DFT results

In2Ga2SbAs3 in Pm
functional: DFT (PBE)
energy of mixing from InGaSb2 and InGaAs2 in the R3m structure: 21.10 meV/atom

InGaSbAs in Pm
functional: PET-MAD-S 1.6 (machine-learned potential)
energy of mixing from InGaSb2 and InGaAs2 in the R3m structure: 25.08 meV/atom